When C incorporated on the N sublattice (site 4 of 4) in hexagonal ordered Hf0.875Zr0.125N (P-6m2) (dopant: C, 12.5%) is calculated with revPBE, the mean density of states in a window of roughly ±0.4 eV centred on E_F is 0.237 states/eV per atom.
We ran r2SCAN+D3(BJ) on a neutral missing Si atom (5-fold site) in tetragonal SrAuSi3 (I4mm) (25-atom supercell, +0.75% in-plane biaxial strain, (001)-oriented in the ordered crystal's frame) and found that its mean density of states in a window of roughly ±0.4 eV centred on E_F is 0.278 states/eV per atom.
When P incorporated on the Ge sublattice in zinc-blende Sn0.5Ge0.5 (dopant: P, 6.25%) is calculated with GGA-PBEsol, the mean density of states in a window of roughly ±0.4 eV centred on E_F is 0.137 states/eV per atom.
When PtPdNi2Si4 (Pm) is calculated with r²SCAN, the mean density of states in a window of roughly ±0.4 eV centred on E_F is 0.278 states/eV per atom.